Computed values

crystal  symmetry  system  method  remark  result
monoclinic HfO2  -  V_Hf-F_O pair  HSE06 hybrid DFT  the host may rearrange around F_O–v_Hf(-1)  defect magnetic moment μ in the q = -1 state 0 μ_B
2H-MoS2  P6_3/mmc, no. 194  O_S-N_S pair  HSE06 hybrid DFT  N_S–O_S(0) has its parts in two layers  defect magnetic moment μ in the q = 0 state 1 μ_B
4H-SiC  -  Mg_Si-Be_Si pair  HSE06 hybrid DFT  Be_Si–Mg_Si(-4) may not be converged  defect magnetic moment μ in the q = -4 state 0 μ_B
C  Fd-3m  Al on C's site next to P on C's site  HSE06 hybrid DFT  -  defect magnetic moment μ in the q = +2 state 0 μ_B; defect magnetic moment μ in the q = +1 state 1 μ_B; defect magnetic moment μ in the q = 0 state 0 μ_B; defect magnetic moment μ in the q = -2 state 0 μ_B
β-Si3N4  -  P_Si-Ge_Si pair  HSE06 hybrid DFT  -  defect magnetic moment μ in the q = +1 state 0 μ_B; defect magnetic moment μ in the q = -1 state 0 μ_B
α-quartz SiO2  -  N_O-C_O pair  HSE06 hybrid DFT  C_O–N_O(-3) may not be converged  defect magnetic moment μ in the q = -3 state 0 μ_B
hexagonal BN  -  V_B-Mg_B pair  HSE06 hybrid DFT  Mg_B–v_B(-3) may not be converged; Mg_B–v_B can rearrange into a lower defect  defect magnetic moment μ in the q = -3 state 1 μ_B
zinc-blende ZnTe  -  Al_Zn-Al_Zn pair  HSE06 hybrid DFT  -  defect magnetic moment μ in the q = +2 state 0 μ_B; defect magnetic moment μ in the q = 0 state 0 μ_B